Simulation summary

1. Cl at the Σ5 (001) twist GB in fcc Rh, one solute atom per 0.72 nm²: r²SCAN (remark: this method missed its lab check) segregation energy at the preferred site with respect to the substitutional position in bulk Rh (negative = exothermic) -1.54 eV